| crystal | symmetry | case | functional | result |
|---|---|---|---|---|
| hexagonal Ni2SbTe | P-6m2 | - | DFT (PBEsol) | modulus of rigidity (G) 50 GPa; Young's modulus (Y) 131 GPa |
| orthorhombic NbBr2Cl2 | Immm | temperature: 300, mass of: Br, mass: 35.5 | Boltzmann equation in r2SCAN+rVV10, with Br's mass set to 35.5 | wave-like tunneling fraction of the lattice thermal conductivity at 300 K from the Boltzmann transport equation in r2SCAN with the mass of one element altered 7.00 %; r2SCAN BTE 4ph share of heat-carrying phonon scattering at T = 300 K with mass substitution on one element 25.8 %; phonon MFP at 50% κL accumulation at 300 K from the r2SCAN BTE with the atomic mass of one element modified 10.5 nm; κL along a at 300 K (BTE, r2SCAN, one element's mass modified) 5.01 W/mK; b-direction κph at 300 K from the Peierls–Boltzmann equation at the r²SCAN level, with one element assigned a different atomic mass 0.80 W/mK; phonon thermal conductivity in the c direction at 300 K from the BTE with r2SCAN force constants and one element assigned a different mass 0.60 W/mK |